Simulation summary

compound; space group; theory; remark; energy of mixing from SnP and SiP in the R3m structure [meV/atom]
Sn5SiP6; Cm, #8; SevenNet-0 (machine-learned potential); doubtful: it includes the strain energy of another functional's geometry; 30.44